First-principles data

Compound	Space group	Case	Functional	Result
monoclinic FeGaI6	No. 8	at 1 GPa	LDA	maximum site-projected spin moment 3.365 μB
monoclinic Mn16SnGe	No. 12	ε_[010] = +1.2%, uniaxial	PET-OMat-S (machine-learned potential)	energy relative to the unstrained structure 0.998 meV per atom; uniaxial stress (tension positive) 2.191 GPa